{"formula": "HI adsorbed on Ru(0001) precovered with 1.9 (EtCp) per nm²", "case": "1.59 nm² cell", "xc": "r2SCAN+rVV10//rev-vdW-DF2", "remark": "the same calculation in rev-vdW-DF2 missed its lab check on clean surfaces; an adsorbed state may be short-lived; the clean surface's cell may differ in width", "ΔE_ads relative to the clean surface (positive = weaker adsorption) [eV]": 0.09}